Simulation summary

| crystal | space group | method | first-neighbor distance r(Bi–F) [Å] | first-neighbor distance r(Fr–F) [Å] |
|---|---|---|---|---|
| Fr3BiF6 | P21/c | DFT-r2SCAN | 2.27 | 2.96 |